DFT results

1. Bi4Se2S in R-3m: r2SCAN+D4 density 8.05 g/cm³, energy above competing phases 12 meV/atom, states at Fermi level 0.08 per eV per atom; vs experiment: density 8.12 g/cm³ (laitakarite)
2. Na2ZnBr4 in Pnma, (100) surface: band alignment in G0W0 (on r2SCAN's bands) ionisation energy by G0W0 9.49 eV, electron affinity by G0W0 at the most stable face 2.83 eV
3. Ca2(O2)F2 in P-3m1, (0001) surface: band alignment in G0W0 (on r2SCAN's bands) (remark: the crystal distorts in a learned potential) ionisation energy by G0W0 7.92 eV, electron affinity by G0W0 at the most stable face 0.78 eV
4. Cd3Ga2Te6 in C2: r2SCAN+rVV10 shear modulus 15 GPa, Young's modulus 39 GPa
5. ordered Ga0.5Al0.5Sb in R3m, no. 160: DD-r2SCANH with spin-orbit coupling excess of the least direct gap over the band gap by DD-r2SCANH 0.00 eV
6. ErCu4Al in P-6m2, interstitial H: r2SCAN meta-GGA (remark: 4f moments left out) binding energy of one added H atom 0.27 eV, volume that one added H atom takes up 1.8 Å³, change of the cell's net moment with one H atom added 0.00 μB
7. AlAuTeS in Cc, no. 9: HSE06 hybrid DFT calculated band gap 2.3 eV
8. 6H-Ru2NiBa3O9: r2SCAN meta-GGA shear modulus 60 GPa, Young's modulus 156 GPa
9. Mg-Pt-Ga compound Mg3Pt4Ga in I4/mmm, no. 139, (114) surface: the study of adsorption in HSE06+D4 (starting from r2SCAN's structures) adsorption energy of H by HSE06+D4 -0.71 eV, adsorption energy of CO by HSE06+D4 -1.34 eV, adsorption energy of H less that of CO by HSE06+D4 0.63 eV
10. strontium platinum arsenide SrPt2As2 in P2_1/c, no. 14, (001) surface: r2SCAN+rVV10 surface energy 0.9 J/m2
11. barium indium oxide Ba4In6O13 in Iba2, no. 45: r2SCAN meta-GGA density 6.61 g/cm³, energy above competing phases 32 meV/atom, cohesive energy 4.78 eV/atom
12. praseodymium rhodium germanide Pr2Rh3Ge in R-3m, no. 166, (10-11) surface: r2SCAN meta-GGA surface energy 1.4 J/m2
13. CuGeAsTe(0001) slab in R3m, no. 160: RPBE (remark: relaxed again to a volume 9% larger than its try's) adsorption energy of CO by RPBE -0.67 eV, adsorption energy of COOH by RPBE 0.12 eV, adsorption energy of CO less that of COOH by RPBE -0.79 eV
14. scandium zirconium oxide Sc3ZrO in P4/mmm, no. 123, (100) surface: PET-MAD, on structures that it relaxed and DFT didn't (remark: on the ScZr side of (100), next to Sc and Zr) barrier to splitting adsorbed NH3 by a learned potential, which relaxed the structures 0.65 eV, transition-state energy for splitting NH3 by a learned potential, which relaxed the structures -0.298 eV, energy of NH3's fragments side by side by a learned potential, which relaxed the structures -2.54 eV
15. cubic RhSi(100) slab in P2_13, no. 198: BEEF-vdW, on RPBE's structures adsorption energy of H by BEEF-vdW 0.19 eV, adsorption energy of CO by BEEF-vdW -1.23 eV, adsorption energy of H less that of CO by BEEF-vdW 1.42 eV
16. α-ZnP2O6, interstitial silver atom: r2SCAN meta-GGA binding energy of one added Ag atom -3.20 eV, volume that one added Ag atom takes up 55.9 Å³, change of the cell's net moment with one Ag atom added 0.99 μB
17. wurtzite BP: r2SCAN meta-GGA net moment 0.0 μB/atom
18. yttrium gallium nitride Y4GaN3 in P6_3/mmc, no. 194: r2SCAN+rVV10 bulk modulus 126 GPa
19. Ba2CaWO6 in Fm-3m, no spin: r2SCAN meta-GGA density 6.65 g/cm³, cohesive energy 6.19 eV/atom
20. ordered Sr0.5Ca0.5Al2(311) slab in F-43m, no. 216: r2SCAN meta-GGA surface energy 0.9 J/m2
21. monoclinic Pt3Si(110) slab: r2SCAN meta-GGA work function 5.4 eV
22. Zn4P6ON12(100) slab in I-43m, no. 217: HSE06, as a correction to r2SCAN+rVV10 ionisation energy by HSE06 7.28 eV, electron affinity by HSE06 at the most stable face 2.61 eV
23. TaCaO2N in Pmc2_1, no. 26: r2SCAN+rVV10 density 7.29 g/cm³, energy above competing phases -3 meV/atom, cohesive energy 6.94 eV/atom
24. scandium zirconium niobium carbide ScZr8Nb7C16 in P-1, no. 2: r2SCAN meta-GGA net moment 0.0 μB/atom